Simulation summary

With a collision-limit estimate on ωB97M(2)//PBE0-D3(BJ), we obtain for the gas-phase reaction AsMe2(nPr) → AsMe2 + nPr (remark: not checked against measurements) a maximum possible log10 k∞ at 200 °C, k∞ in s⁻¹ of -10.1, a maximum possible log10 k∞ at 300 °C, k∞ in s⁻¹ of -4.9 and a maximum possible log10 k∞ at 400 °C, k∞ in s⁻¹ of -1.3. With a collision-limit estimate on ωB97M(2)//PBE0-D3(BJ), we obtain for the gas-phase reaction SiF2(OH)2 → SiF(OH)2 + F (remark: not checked against measurements) a maximum possible log10 k∞ at 200 °C, k∞ in s⁻¹ of -57.4, a maximum possible log10 k∞ at 300 °C, k∞ in s⁻¹ of -44.4 and a maximum possible log10 k∞ at 400 °C, k∞ in s⁻¹ of -35.2. Calculations on the gas-phase reaction SeH(OiPr) → SeH + OiPr with a collision-limit estimate on ωB97M(2)//PBE0-D3(BJ) (remark: not checked against measurements) yield a maximum possible log10 k∞ at 200 °C, k∞ in s⁻¹ of -7.3, a maximum possible log10 k∞ at 300 °C, k∞ in s⁻¹ of -2.9 and a maximum possible log10 k∞ at 400 °C, k∞ in s⁻¹ of 0.1. Calculations on the gas-phase reaction GeMe3(OtBu) → GeMe3 + OtBu with a collision-limit estimate on r2SCAN-D4//PBE0-D3(BJ) (remark: not checked against measurements) yield a maximum possible log10 k∞ at 200 °C, k∞ in s⁻¹ of -20.7, a maximum possible log10 k∞ at 300 °C, k∞ in s⁻¹ of -13.7 and a maximum possible log10 k∞ at 400 °C, k∞ in s⁻¹ of -8.7. Calculations on the gas-phase reaction Bi(NEt2)3 → Bi(NEt2)2 + NEt2 with a collision-limit estimate on r2SCAN-D4//PBE0-D3(BJ) (remark: not checked against measurements) yield a maximum possible log10 k∞ at 200 °C, k∞ in s⁻¹ of 2.9, a maximum possible log10 k∞ at 300 °C, k∞ in s⁻¹ of 6.0 and a maximum possible log10 k∞ at 400 °C, k∞ in s⁻¹ of 8.2. With a collision-limit estimate on CCSD(T)//PBE0-D3(BJ), we obtain for the gas-phase reaction PCl2(OSiMe3) → PCl2 + OSiMe3 (remark: not checked against measurements) a maximum possible log10 k∞ at 200 °C, k∞ in s⁻¹ of -28.0, a maximum possible log10 k∞ at 300 °C, k∞ in s⁻¹ of -19.6 and a maximum possible log10 k∞ at 400 °C, k∞ in s⁻¹ of -13.8. With a collision-limit estimate on PBE0-D3(BJ), we obtain for the gas-phase reaction SiMe3(CF3) → SiMe3 + CF3 (remark: not checked against measurements) a maximum possible log10 k∞ at 200 °C, k∞ in s⁻¹ of -20.9, a maximum possible log10 k∞ at 300 °C, k∞ in s⁻¹ of -13.9 and a maximum possible log10 k∞ at 400 °C, k∞ in s⁻¹ of -8.9. Calculations on the gas-phase reaction BiCl2(NCO) → BiCl2 + NCO with a collision-limit estimate on ωB97M(2)//PBE0-D3(BJ) (remark: not checked against measurements) yield a maximum possible log10 k∞ at 200 °C, k∞ in s⁻¹ of -14.0, a maximum possible log10 k∞ at 300 °C, k∞ in s⁻¹ of -8.4 and a maximum possible log10 k∞ at 400 °C, k∞ in s⁻¹ of -4.4. With a collision-limit estimate on PBE0-D3(BJ), we obtain for the gas-phase reaction [In(SH)3]2 → 2 In(SH)3 (remark: not checked against measurements) a maximum possible log10 k∞ at 200 °C, k∞ in s⁻¹ of 5.1, a maximum possible log10 k∞ at 300 °C, k∞ in s⁻¹ of 7.5 and a maximum possible log10 k∞ at 400 °C, k∞ in s⁻¹ of 9.2. Calculations on the gas-phase reaction [ZnH(NEt2)]2 → 2 ZnH(NEt2) with a collision-limit estimate on PBE0-D3(BJ) (remark: not checked against measurements) yield a maximum possible log10 k∞ at 200 °C, k∞ in s⁻¹ of 5.4, a maximum possible log10 k∞ at 300 °C, k∞ in s⁻¹ of 7.7 and a maximum possible log10 k∞ at 400 °C, k∞ in s⁻¹ of 9.4. With a collision-limit estimate on CCSD(T)//PBE0-D3(BJ), we obtain for the gas-phase reaction SnMe(NMe2)3 → SnMe(NMe2)2 + NMe2 (remark: not checked against measurements) a maximum possible log10 k∞ at 200 °C, k∞ in s⁻¹ of -7.9, a maximum possible log10 k∞ at 300 °C, k∞ in s⁻¹ of -3.0 and a maximum possible log10 k∞ at 400 °C, k∞ in s⁻¹ of 0.5. With a collision-limit estimate on ωB97M(2)//PBE0-D3(BJ), we obtain for the gas-phase reaction RhCp(CO)(OH2) → RhCp(CO) + H2O (remark: not checked against measurements; a ground state's spin is unsure) a maximum possible log10 k∞ at 200 °C, k∞ in s⁻¹ of 8.1, a maximum possible log10 k∞ at 300 °C, k∞ in s⁻¹ of 9.7 and a maximum possible log10 k∞ at 400 °C, k∞ in s⁻¹ of 10.7. With a collision-limit estimate on ωB97M-V//PBE0-D3(BJ), we obtain for the gas-phase reaction SiF(OH)3 → Si(OH)3 + F (remark: not checked against measurements) a maximum possible log10 k∞ at 200 °C, k∞ in s⁻¹ of -58.4, a maximum possible log10 k∞ at 300 °C, k∞ in s⁻¹ of -45.2 and a maximum possible log10 k∞ at 400 °C, k∞ in s⁻¹ of -35.9. With a collision-limit estimate on r2SCAN-D4//PBE0-D3(BJ), we obtain for the gas-phase reaction Cr(dmap)3 → Cr(dmap)2 + dmap (dmap: 1-dimethylamino-2-propoxo) (remark: not checked against measurements) a maximum possible log10 k∞ at 200 °C, k∞ in s⁻¹ of -7.6, a maximum possible log10 k∞ at 300 °C, k∞ in s⁻¹ of -2.4 and a maximum possible log10 k∞ at 400 °C, k∞ in s⁻¹ of 1.3. Calculations on the gas-phase reaction BBr3(py) → BBr3 + pyridine (py: pyridine) with a collision-limit estimate on ωB97M-V//PBE0-D3(BJ) (remark: not checked against measurements) yield a maximum possible log10 k∞ at 200 °C, k∞ in s⁻¹ of 5.3, a maximum possible log10 k∞ at 300 °C, k∞ in s⁻¹ of 7.6 and a maximum possible log10 k∞ at 400 °C, k∞ in s⁻¹ of 9.3. Calculations on the gas-phase reaction La(NHMe)3 → La(NHMe)2 + NHMe with a collision-limit estimate on PBE0-D3(BJ) (remark: not checked against measurements) yield a maximum possible log10 k∞ at 200 °C, k∞ in s⁻¹ of -18.5, a maximum possible log10 k∞ at 300 °C, k∞ in s⁻¹ of -11.9 and a maximum possible log10 k∞ at 400 °C, k∞ in s⁻¹ of -7.2. Calculations on the gas-phase reaction [InH2I]2 → 2 InH2I with a collision-limit estimate on r2SCAN-D4//PBE0-D3(BJ) (remark: not checked against measurements) yield a maximum possible log10 k∞ at 200 °C, k∞ in s⁻¹ of 5.6, a maximum possible log10 k∞ at 300 °C, k∞ in s⁻¹ of 7.8 and a maximum possible log10 k∞ at 400 °C, k∞ in s⁻¹ of 9.3. Calculations on the gas-phase reaction SnCl2(PMe3) → SnCl2 + PMe3 with a collision-limit estimate on PBE0-D3(BJ) (remark: not checked against measurements) yield a maximum possible log10 k∞ at 200 °C, k∞ in s⁻¹ of 5.2, a maximum possible log10 k∞ at 300 °C, k∞ in s⁻¹ of 7.5 and a maximum possible log10 k∞ at 400 °C, k∞ in s⁻¹ of 9.0. Calculations on the gas-phase reaction TeMe(tBu) → TeMe + tBu with a collision-limit estimate on r2SCAN-D4//PBE0-D3(BJ) (remark: not checked against measurements; spin-orbit coupling is treated only roughly) yield a maximum possible log10 k∞ at 200 °C, k∞ in s⁻¹ of 0.5, a maximum possible log10 k∞ at 300 °C, k∞ in s⁻¹ of 3.8 and a maximum possible log10 k∞ at 400 °C, k∞ in s⁻¹ of 6.1. Calculations on the gas-phase reaction GaMe3(NH3) → GaMe3 + NH3 with a collision-limit estimate on CCSD(T)//PBE0-D3(BJ) (remark: not checked against measurements) yield a maximum possible log10 k∞ at 200 °C, k∞ in s⁻¹ of 9.9, a maximum possible log10 k∞ at 300 °C, k∞ in s⁻¹ of 11.1 and a maximum possible log10 k∞ at 400 °C, k∞ in s⁻¹ of 11.9. Calculations on the gas-phase reaction GeH3(NCO) → GeH3 + NCO with a collision-limit estimate on PBE0-D3(BJ) (remark: not checked against measurements) yield a maximum possible log10 k∞ at 200 °C, k∞ in s⁻¹ of -26.7, a maximum possible log10 k∞ at 300 °C, k∞ in s⁻¹ of -19.0 and a maximum possible log10 k∞ at 400 °C, k∞ in s⁻¹ of -13.5. Calculations on the gas-phase reaction Zn(iBu)Cl → ZnCl + iBu with a collision-limit estimate on ωB97M(2)//PBE0-D3(BJ) (remark: not checked against measurements) yield a maximum possible log10 k∞ at 200 °C, k∞ in s⁻¹ of -14.8, a maximum possible log10 k∞ at 300 °C, k∞ in s⁻¹ of -8.8 and a maximum possible log10 k∞ at 400 °C, k∞ in s⁻¹ of -4.6. With a collision-limit estimate on CCSD(T)//PBE0-D3(BJ), we obtain for the gas-phase reaction Hf(OMe)3(OiPr) → Hf(OMe)3 + OiPr (remark: not checked against measurements) a maximum possible log10 k∞ at 200 °C, k∞ in s⁻¹ of -35.0, a maximum possible log10 k∞ at 300 °C, k∞ in s⁻¹ of -25.1 and a maximum possible log10 k∞ at 400 °C, k∞ in s⁻¹ of -18.2. Calculations on the gas-phase reaction Ge(OEt)2 → Ge(OEt) + OEt with a collision-limit estimate on ωB97M(2)//PBE0-D3(BJ) (remark: not checked against measurements) yield a maximum possible log10 k∞ at 200 °C, k∞ in s⁻¹ of -23.4, a maximum possible log10 k∞ at 300 °C, k∞ in s⁻¹ of -15.8 and a maximum possible log10 k∞ at 400 °C, k∞ in s⁻¹ of -10.4. Calculations on the gas-phase reaction B(NMe2)(OH)2 → B(NMe2)(OH) + OH with a collision-limit estimate on ωB97M(2)//PBE0-D3(BJ) (remark: not checked against measurements) yield a maximum possible log10 k∞ at 200 °C, k∞ in s⁻¹ of -47.5, a maximum possible log10 k∞ at 300 °C, k∞ in s⁻¹ of -35.9 and a maximum possible log10 k∞ at 400 °C, k∞ in s⁻¹ of -27.8. Calculations on the gas-phase reaction CaCp2 → CaCp + Cp with a collision-limit estimate on r2SCAN-D4//PBE0-D3(BJ) (remark: not checked against measurements) yield a maximum possible log10 k∞ at 200 °C, k∞ in s⁻¹ of -22.7, a maximum possible log10 k∞ at 300 °C, k∞ in s⁻¹ of -15.3 and a maximum possible log10 k∞ at 400 °C, k∞ in s⁻¹ of -10.1. With a collision-limit estimate on PBE0-D3(BJ), we obtain for the gas-phase reaction BaMe2 → BaMe + Me (remark: not checked against measurements) a maximum possible log10 k∞ at 200 °C, k∞ in s⁻¹ of -4.9, a maximum possible log10 k∞ at 300 °C, k∞ in s⁻¹ of -1.2 and a maximum possible log10 k∞ at 400 °C, k∞ in s⁻¹ of 1.4. Calculations on the gas-phase reaction Hf(CF3)Cl3 → Hf(CF3)Cl2 + Cl with a collision-limit estimate on PBE0-D3(BJ) (remark: not checked against measurements; a species has a lower, rearranged form) yield a maximum possible log10 k∞ at 200 °C, k∞ in s⁻¹ of -38.8, a maximum possible log10 k∞ at 300 °C, k∞ in s⁻¹ of -28.9 and a maximum possible log10 k∞ at 400 °C, k∞ in s⁻¹ of -21.9. With a collision-limit estimate on ωB97M-V//PBE0-D3(BJ), we obtain for the gas-phase reaction [La(OEt)3]2 → 2 La(OEt)3 (remark: not checked against measurements) a maximum possible log10 k∞ at 200 °C, k∞ in s⁻¹ of -2.6, a maximum possible log10 k∞ at 300 °C, k∞ in s⁻¹ of 1.8 and a maximum possible log10 k∞ at 400 °C, k∞ in s⁻¹ of 4.8. Calculations on the gas-phase reaction Sr(Me-amd)2 → Sr(Me-amd) + Me-amd (Me-amd: N,N'-dimethylacetamidinato) with a collision-limit estimate on PBE0-D3(BJ) (remark: not checked against measurements) yield a maximum possible log10 k∞ at 200 °C, k∞ in s⁻¹ of -21.7, a maximum possible log10 k∞ at 300 °C, k∞ in s⁻¹ of -14.4 and a maximum possible log10 k∞ at 400 °C, k∞ in s⁻¹ of -9.2. Calculations on the gas-phase reaction Mo(CF3)F5 → MoF5 + CF3 with a collision-limit estimate on r2SCAN-D4//PBE0-D3(BJ) (remark: not checked against measurements) yield a maximum possible log10 k∞ at 200 °C, k∞ in s⁻¹ of 7.5, a maximum possible log10 k∞ at 300 °C, k∞ in s⁻¹ of 9.7 and a maximum possible log10 k∞ at 400 °C, k∞ in s⁻¹ of 11.2. Calculations on the gas-phase reaction [Ga(OtBu)]2 → 2 Ga(OtBu) with a collision-limit estimate on CCSD(T)//PBE0-D3(BJ) (remark: not checked against measurements) yield a maximum possible log10 k∞ at 200 °C, k∞ in s⁻¹ of 7.1, a maximum possible log10 k∞ at 300 °C, k∞ in s⁻¹ of 9.3 and a maximum possible log10 k∞ at 400 °C, k∞ in s⁻¹ of 10.9.